Relaxed structures from a DFT study of Ir(CH2CHCH2) adsorbed on Al/Ir-terminated IrAl(110) precovered with 5.9 AlCl per nm²

They can include metastable forms and reference structures, such as a clean host or a free molecule. Learned potentials proposed many of the starting structures, and made any amorphous part.

A slab (Al38C3Cl6H5Ir33), relaxed in rev-vdW-DF2 with the first 32 atoms held:
85
Lattice="10.4141 0 0 -3.4714 9.8185 0 0 0 25" pbc="T T F"
Ir 0.868 1.227 6
Al 3.471 1.227 6
Ir 6.075 1.227 6
Al 8.678 1.227 6
Al 0 3.682 6
Ir 2.603 3.682 6
Al 5.207 3.682 6
Ir 7.81 3.682 6
Ir -0.868 6.136 6
Al 1.736 6.136 6
Ir 4.339 6.136 6
Al 6.943 6.136 6
Al -1.736 8.591 6
Ir 0.868 8.591 6
Al 3.471 8.591 6
Ir 6.075 8.591 6
Al 0 0 8.126
Ir 2.603 0 8.126
Al 5.207 0 8.126
Ir 7.81 0 8.126
Ir -0.868 2.455 8.126
Al 1.736 2.455 8.126
Ir 4.339 2.455 8.126
Al 6.943 2.455 8.126
Al -1.736 4.909 8.126
Ir 0.868 4.909 8.126
Al 3.471 4.909 8.126
Ir 6.075 4.909 8.126
Ir -2.603 7.364 8.126
Al 0 7.364 8.126
Ir 2.603 7.364 8.126
Al 5.207 7.364 8.126
Ir 0.877 1.199 10.229
Al 3.474 1.22 10.241
Al -0.009 3.679 10.242
Ir 2.59 3.691 10.216
Al 5.212 3.687 10.229
Ir 7.785 3.698 10.25
Al 1.729 6.136 10.234
Ir 4.363 6.139 10.222
Ir 0.846 8.614 10.233
Ir 6.079 1.227 10.271
Al 8.651 1.21 10.306
Ir -0.887 6.143 10.254
Al 6.939 6.148 10.262
Al -1.743 8.594 10.262
Al 3.479 8.628 10.292
Ir 6.087 8.587 10.3
Ir -0.829 2.506 12.328
Al 1.731 2.462 12.323
Ir 4.29 2.511 12.315
Al 3.445 4.922 12.341
Ir 2.561 7.31 12.301
Al 0.011 7.351 12.33
Al -1.724 4.901 12.394
Ir 0.856 4.905 12.447
Ir 6.044 4.947 12.447
Al 5.098 7.4 12.426
Ir 2.572 0.005 12.47
Ir 7.774 0.028 12.53
Al 10.367 0.079 12.46
Al 7.028 2.51 12.474
Ir 7.797 7.382 12.52
Al 1.711 9.715 12.469
Al 1.817 6.223 14.346
Al 3.449 1.35 14.405
Ir 5.874 1.392 14.378
Al 0.066 3.464 14.387
Al 5.136 3.729 14.448
Al 6.926 6.118 14.4
Al -1.506 8.488 14.482
C 4.859 9.516 14.652
H 5.258 8.505 14.844
H 9.101 0.425 14.942
C 3.614 9.724 15.422
H 2.964 8.843 15.494
Cl 1.808 2.335 15.683
Cl 3.354 5.254 15.712
Cl 0.413 7.345 15.731
Cl -1.026 4.057 16.128
C 6.811 0.989 16.294
Cl -2.39 8.961 16.364
H 7.58 1.747 16.48
Cl 6.51 5.817 16.46
H 6.076 0.859 17.09

A slab (Al38C3Cl6H5Ir33), relaxed in rev-vdW-DF2 with the first 32 atoms held:
85
Lattice="10.4141 0 0 -3.4714 9.8185 0 0 0 25" pbc="T T F"
Ir 0.868 1.227 6
Al 3.471 1.227 6
Ir 6.075 1.227 6
Al 8.678 1.227 6
Al 0 3.682 6
Ir 2.603 3.682 6
Al 5.207 3.682 6
Ir 7.81 3.682 6
Ir -0.868 6.136 6
Al 1.736 6.136 6
Ir 4.339 6.136 6
Al 6.943 6.136 6
Al -1.736 8.591 6
Ir 0.868 8.591 6
Al 3.471 8.591 6
Ir 6.075 8.591 6
Al 0 0 8.126
Ir 2.603 0 8.126
Al 5.207 0 8.126
Ir 7.81 0 8.126
Ir -0.868 2.455 8.126
Al 1.736 2.455 8.126
Ir 4.339 2.455 8.126
Al 6.943 2.455 8.126
Al -1.736 4.909 8.126
Ir 0.868 4.909 8.126
Al 3.471 4.909 8.126
Ir 6.075 4.909 8.126
Ir -2.603 7.364 8.126
Al 0 7.364 8.126
Ir 2.603 7.364 8.126
Al 5.207 7.364 8.126
Ir 0.877 1.207 10.226
Al 3.471 1.222 10.23
Al -0.002 3.688 10.234
Ir 2.591 3.689 10.222
Al 5.215 3.686 10.236
Ir 7.78 3.698 10.229
Al 1.735 6.141 10.243
Ir 4.368 6.137 10.228
Ir 0.846 8.607 10.25
Ir 6.077 1.22 10.268
Al 8.647 1.208 10.291
Al 6.936 6.145 10.263
Ir -0.881 6.154 10.253
Al -1.747 8.591 10.262
Al 3.48 8.617 10.305
Ir 6.084 8.582 10.298
Ir -0.838 2.518 12.296
Ir 4.288 2.492 12.312
Al -1.727 4.91 12.325
Al 3.463 4.909 12.325
Ir 2.572 7.295 12.332
Ir 2.564 0.018 12.445
Al 10.352 0.094 12.413
Al 1.716 2.477 12.371
Ir 0.862 4.916 12.45
Al 0.011 7.351 12.4
Ir 7.79 0.04 12.526
Al 7.024 2.515 12.461
Ir 6.057 4.943 12.471
Al 5.116 7.386 12.465
Ir 7.789 7.375 12.524
Al 1.727 9.699 12.455
Al 3.511 1.223 14.407
Ir 5.9 1.355 14.366
Al -0.107 3.589 14.359
Al 5.085 3.676 14.424
Al 1.947 6.128 14.39
Al -1.743 8.631 14.406
Al 7.117 5.954 14.492
C 4.939 9.594 14.642
H 5.397 8.614 14.84
H 9.135 0.562 14.9
C 3.695 9.739 15.426
H 3.087 8.83 15.513
Cl 8.747 4.59 15.71
Cl 3.561 4.846 15.687
Cl 1.16 2.518 15.809
Cl 0.996 6.985 16.106
C 6.846 0.999 16.287
Cl 6.294 6.65 16.341
H 7.583 1.79 16.467
Cl -1.631 9.132 16.462
H 6.118 0.847 17.085

A slab (Al38C3Cl6H5Ir33), relaxed in rev-vdW-DF2 with the first 32 atoms held:
85
Lattice="10.4141 0 0 -3.4714 9.8185 0 0 0 25" pbc="T T F"
Ir 0.868 1.227 6
Al 3.471 1.227 6
Ir 6.075 1.227 6
Al 8.678 1.227 6
Al 0 3.682 6
Ir 2.603 3.682 6
Al 5.207 3.682 6
Ir 7.81 3.682 6
Ir -0.868 6.136 6
Al 1.736 6.136 6
Ir 4.339 6.136 6
Al 6.943 6.136 6
Al -1.736 8.591 6
Ir 0.868 8.591 6
Al 3.471 8.591 6
Ir 6.075 8.591 6
Al 0 0 8.126
Ir 2.603 0 8.126
Al 5.207 0 8.126
Ir 7.81 0 8.126
Ir -0.868 2.455 8.126
Al 1.736 2.455 8.126
Ir 4.339 2.455 8.126
Al 6.943 2.455 8.126
Al -1.736 4.909 8.126
Ir 0.868 4.909 8.126
Al 3.471 4.909 8.126
Ir 6.075 4.909 8.126
Ir -2.603 7.364 8.126
Al 0 7.364 8.126
Ir 2.603 7.364 8.126
Al 5.207 7.364 8.126
Ir 0.889 1.224 10.248
Al 3.464 1.238 10.235
Ir 6.065 1.234 10.202
Al 8.698 1.238 10.236
Al 5.195 3.688 10.247
Ir 7.804 3.704 10.243
Al -1.735 8.593 10.249
Ir 0.855 8.586 10.234
Al 3.468 8.567 10.242
Al 0.01 3.704 10.285
Ir 2.617 3.674 10.272
Al 1.72 6.116 10.29
Ir 4.351 6.116 10.261
Al 6.94 6.136 10.258
Ir -0.907 6.163 10.255
Ir 6.078 8.587 10.268
Al 5.201 0.015 12.29
Al 6.926 2.449 12.28
Ir 2.605 0.04 12.429
Ir 7.779 0.022 12.368
Al 10.409 0.007 12.413
Ir 4.332 2.45 12.443
Ir 9.515 2.375 12.382
Al 8.693 4.79 12.445
Ir 0.842 4.914 12.366
Al 0.121 7.391 12.406
Ir 2.665 7.418 12.398
Al 5.203 7.373 12.422
Ir 7.784 7.398 12.432
Al 1.663 2.51 12.468
Ir 6.039 4.904 12.476
Al 3.386 4.952 12.486
Al 8.522 1.333 14.345
Al 3.556 1.16 14.449
Al 5.336 3.545 14.422
Al 7.11 5.997 14.426
Ir -0.822 6.127 14.418
Al -1.533 8.503 14.389
Al 3.335 8.721 14.351
H 0.81 3.99 15.46
Cl 7.108 2.658 15.743
C 0.612 5.037 15.686
H 1.494 5.683 15.721
Cl 1.621 9.65 15.734
Cl 3.768 2.992 16.047
Cl 4.971 9.42 15.976
Cl 1.734 0.139 16.094
Cl 6.011 6.001 16.309
C -0.551 5.374 16.431
C -0.889 6.744 16.606
H -1.277 4.599 16.696
H -0.082 7.475 16.718
H -1.819 6.993 17.117

A slab (Al38C3Cl6H5Ir33), relaxed in rev-vdW-DF2 with the first 32 atoms held:
85
Lattice="10.4141 0 0 -3.4714 9.8185 0 0 0 25" pbc="T T F"
Ir 0.868 1.227 6
Al 3.471 1.227 6
Ir 6.075 1.227 6
Al 8.678 1.227 6
Al 0 3.682 6
Ir 2.603 3.682 6
Al 5.207 3.682 6
Ir 7.81 3.682 6
Ir -0.868 6.136 6
Al 1.736 6.136 6
Ir 4.339 6.136 6
Al 6.943 6.136 6
Al -1.736 8.591 6
Ir 0.868 8.591 6
Al 3.471 8.591 6
Ir 6.075 8.591 6
Al 0 0 8.126
Ir 2.603 0 8.126
Al 5.207 0 8.126
Ir 7.81 0 8.126
Ir -0.868 2.455 8.126
Al 1.736 2.455 8.126
Ir 4.339 2.455 8.126
Al 6.943 2.455 8.126
Al -1.736 4.909 8.126
Ir 0.868 4.909 8.126
Al 3.471 4.909 8.126
Ir 6.075 4.909 8.126
Ir -2.603 7.364 8.126
Al 0 7.364 8.126
Ir 2.603 7.364 8.126
Al 5.207 7.364 8.126
Ir 0.891 1.22 10.222
Ir 6.074 1.227 10.246
Al 8.682 1.238 10.237
Ir 2.622 3.65 10.243
Al 5.213 3.682 10.248
Ir 7.802 3.704 10.238
Ir 4.354 6.118 10.235
Al 3.471 8.584 10.247
Ir 6.077 8.578 10.25
Al 3.474 1.223 10.255
Al 0.013 3.712 10.283
Ir -0.876 6.149 10.274
Al 1.724 6.121 10.275
Al 6.955 6.139 10.262
Al -1.736 8.583 10.261
Ir 0.844 8.602 10.257
Al 10.393 0.025 12.314
Ir 9.527 2.428 12.318
Al 3.392 4.868 12.319
Ir 2.609 7.419 12.32
Ir 7.818 0.017 12.435
Al 1.649 2.488 12.43
Al 6.954 2.461 12.368
Ir 6.135 4.901 12.395
Al 5.219 7.377 12.385
Al 1.763 9.798 12.377
Ir 2.576 0.027 12.455
Ir 4.355 2.437 12.467
Al -1.687 4.857 12.497
Ir 0.863 4.966 12.457
Ir -2.573 7.367 12.517
Al 0.049 7.362 12.488
Ir 4.209 5.917 14.341
Al 3.564 1.071 14.415
Al 8.74 1.381 14.354
Al 3.591 8.43 14.362
Al 5.2 3.637 14.505
Al 6.683 6.236 14.478
Al -1.983 8.747 14.464
C 1.285 4.803 14.654
H 1.644 3.795 14.916
H 0.26 4.904 15.049
C 2.143 5.83 15.316
H 1.702 6.831 15.358
Cl 10.242 0.231 15.747
Cl 7.4 2.643 15.709
Cl -0.452 8.93 16.058
C 3.178 5.54 16.24
Cl 4.101 2.2 16.259
Cl 3.093 9.125 16.327
Cl 7.651 6.353 16.398
H 3.297 4.524 16.614
H 3.476 6.327 16.938
